Formula; Symmetry; System; Functional; Binding energy of the first direct exciton [eV]; Photon energy of the first optically allowed exciton resonance [eV]
S2Zr; R-3m, No. 166; ultrathin sheet, 2L; HSE06+BSE; 0.454; 2.053